According to r²SCAN, Sc5ZrAs6 (scandium zirconium arsenide) (C2/m) has a density of states at the Fermi energy of 0.19 per eV per atom.

At the r2SCAN shifted to the HSE06 gap + spin-orbit coupling level, YBi2ScO6 (R3) shows a n_∞ of 2.27, an ion-clamped dielectric constant of 5.17, a refractive index at 589 nm of 2.37, a long-wavelength Δn of 0.050, a birefringence Δn at 589 nm of 0.066 and an Abbe no. of 17.

At the r2SCAN+U level, Na2NiCoF6 (sodium nickel cobalt fluoride) (P21/c) shows a magnetic moment on the nickel atom of -1.74 Bohr magnetons and a magnetic moment on the cobalt atom of 2.63 Bohr magnetons.

According to r²SCAN, Ta4BS5 (C2/m) has a G-modulus of 65.5 GPa, a Young modulus of 159 GPa, a ν of 0.22, a crystal density of 8.46 g cm⁻³, a bulk modulus (K) of 90.4 GPa and a universal anisotropic index of 0.54.

According to r2SCAN+rVV10, intermetallic In3Sn2Bi2 (Immm) has a ρλ figure of merit along the worst transport axis of 12.7 ×10⁻¹⁶ Ω m².

At the r²SCAN level, Ca3Au4Zn4 (Immm) shows a formation energy per atom of -0.6 eV/atom.

At the r²SCAN level, intermetallic VFe2Co (P4/mmm) shows a formation energy per atom of -0.1 eV/atom.

According to r2SCAN+rVV10, C8H20AlNO (P-1) has a nearest-neighbour H–C distance of 1.09 Å, a nearest-neighbour N–O distance of 1.46 Å and a nearest-neighbour Al–O distance of 1.86 Å.